Computed values

## a-HfO2 on a-InGa3Zn2O8, O atom (bonded to 1 H at 1.00 Å and 3 Ga at 1.97 to 2.20 Å; bonded to the added H; 3.2 Å into the amorphous InGa3Zn2O8 from the interface) at Ti on Ga's site with added H (charge +2; 2.7 Å into the amorphous InGa3Zn2O8 from the interface) in a stack
PBEsol ΔSCF on HSE06 geometries results
remark: atoms' shifts narrowly missed their lab check; one small model of the interface; includes a wider rearrangement of the stack
O 1s core-level shift with respect to the mean binding energy in the interior of a-InGa3Zn2O8 without the defect: 0.89 eV
initial-state contribution to the O 1s core-level shift relative to the mean line position inside defect-free amorphous InGa3Zn2O8: 0.54 eV
screening contribution to the O 1s binding-energy shift with respect to the average inside the a-InGa3Zn2O8 without the defect: 0.35 eV

## non-crystalline Al2O3 on the (-201) plane of beta-phase Ga2O3, O atom (bonded to 3 Al at 1.74 to 1.99 Å; 2.0 Å from the defect's centre; 4.1 Å into the amorphous Al2O3 from the interface) at an O vacancy (charge +2; 2.6 Å into the amorphous Al2O3 from the interface) in a stack
HSE06 ΔSCF results
remark: atoms' shifts narrowly missed their lab check; one small model of the interface; the glass has partly ordered; includes a wider rearrangement of the stack
O 1s core-level shift (CLS) referenced to the same atom in the defect-free cell: 1.52 eV

## amine-functionalized monoclinic HfO2(001) bearing 3.8 bridging NH2 and 3.8 bridging OH groups per square nanometer, O atom (bonded to H and C; donating an H bond to O) of intact adsorbed hexafluoroacetylacetone (enol), adsorption density 0.95 nm⁻²
r²SCAN ΔSCF on r²SCAN+rVV10 geometries results
remark: not checked against measurements; the surface is metastable, as it has a lower form; at best metastable, as a reacted form is lower; a bond of the surface opens
O 1s XPS chemical shift vs. O bonded to H and C in gaseous hexafluoroacetylacetone: -2.99 eV
initial-state part of the O 1s shift (relative to O bonded to H and C in gaseous Hhfac): -2.06 eV
final-state (screening) part of the O 1s shift (relative to O bonded to H and C in gaseous Hhfac): -0.93 eV

## amorphous In-Ga oxide (In:Ga = 3:1), O atom (neighbours Ga at 1.91 Å (which has 4 O), Ga at 2.06 Å (5 O), In at 2.24 Å (6 O), In at 2.30 Å (5 O); 2.44 Å from the defect) at an O vacancy (charge 0; the missing O was bonded to 2 In and 1 Ga; nearest metals In at 1.9 Å, In at 2.1 Å, Ga at 2.1 Å, In at 3.4 Å and In at 3.5 Å)
LAK ΔSCF on r²SCAN geometries results
remark: not checked against measurements; a learned potential made the glass; it may ionize in a larger cell
E_B(O 1s) − ⟨E_B(O 1s, defect-free film)⟩: 0.06 eV